Calculated properties

We ran r2SCAN-D4//ωB97X-D3(BJ) on electron-impact cracking of ZrBr4 gas to ZrBr3⁺ + Br + 2e⁻ (remark: not checked against measurements) and found that its thermochemical threshold energy at 0 K is 11.87 eV.